First-principles data

At the r2SCAN+rVV10 level, Hg3SiTe2F6 (space group C2/m) shows a VB1–VB2 splitting of 0.34 eV. At the r2SCAN+rVV10 level, CaPb4Se5 (space group I4/mmm) shows a VB1–VB2 splitting of 0.03 eV. At the r2SCAN+rVV10 level, C5H10F2N2 (space group C2/c) shows a VB1–VB2 splitting of 0.08 eV. According to r2SCAN, La2Pd2O7 (space group Fd-3m) has a VB1–VB2 splitting of 0.00 eV. According to r2SCAN+rVV10, C10H9N3O2 (space group P-1) has a VB1–VB2 splitting of 0.00 eV. According to r2SCAN+rVV10, Ra2HfSe4 (space group I4/mmm) has a VB1–VB2 splitting of 0.00 eV. At the r2SCAN+rVV10 level, C8H18N2NiP2S2 (space group P21/c) shows a VB1–VB2 splitting of 0.00 eV. According to r2SCAN, NaAuC2 (space group P4/mmm) has a VB1–VB2 splitting of 0.00 eV.